Calculated properties

one additional H atom incorporated in an amorphous W<sub>36</sub>Si<sub>14</sub>N<sub>50</sub> matrix, single periodic cell, highest barrier point of the easiest cell-spanning diffusion path, surrounded by W at 1.68 Å, N at 1.89 Å, N at 2.15 Å, static energies without ZPE
functional: PBEsol on rescaled r2SCAN geometries
remark: not checked against measurements; for H in metallic glasses such barriers are mostly above the measured ones; a learned potential made the glass
activation energy of permeation (per atom, from H2 gas): 0.98 eV